Calculations on the (11-20) surface of sodium tin arsenide (NaSn2As2) (R-3m) (8.1 Å film) with r²SCAN+SOC (remark: doubtful: it includes the strain energy of another functional's geometry) yield a γ_surf of 0.64 J/m^2.
With DFT (LDA), we obtain for the (001) surface of thenardite-type Ag2SO4 (6.1 Å film) (remark: doubtful: it includes the strain energy of another functional's geometry) a γ_surf of 0.61 J/m^2.
With WC, we obtain for the (110) surface of double perovskite Ba2YNbO6 (5.9 Å film) (remark: doubtful: it includes the strain energy of another functional's geometry) a γ_surf of 1.31 J/m^2.
Calculations on Ga6SbBi5 (Pmm2) with DFT-PBEsol yield an electronic density of states near the Fermi level (within about 0.4 eV) of 0.102 states/eV per atom.
Calculations on the (110) surface of B3 TiC (8.3 Å film) with hybrid DFT (HSE06) (remark: doubtful: the step to a band edge, which was taken from another method's bands, may not hold here) yield an E_vac − E_VBM of 3.81 eV.
With PBE+D3(BJ), we obtain for a neutral vacant S site (VS) (site 3 of 4) in molybdenum rhenium sulfide (Mo3ReS8) (Pmm2) (24-atom cell) an average nearest-neighbor outward relaxation at the defect site of -0.019 Å and a maximum atomic displacement in the host lattice of 0.042 Å.
With DFT-PBE, we obtain for Al12As9SbP2 (Pm) (remark: doubtful) an electron band mass of 0.32 m_e.
With DFT-PBE, we obtain for the (11-20) surface of PtAgCu3 (R3m) (4.1 Å film) an E_vac − EF of 4.62 eV.